1. polar orthorhombic (Pca21) HfO2 with Sc on 12.5% of the cation sites and W on 6.25% of the cation sites, stress-free, one quasi-random Hf26Sc4W2O64 cell, uniform polarization reversal through the tetragonal structure: PBEsol (remark: the same calculation in r2SCAN+rVV10 missed its lab check; the tetragonal structure is distorted; real films switch at far lower fields) forward intrinsic coercive field (maximum-slope estimate from the switching path) 15.6 MV/cm, backward intrinsic coercive field (maximum-slope estimate from the switching path) 13.5 MV/cm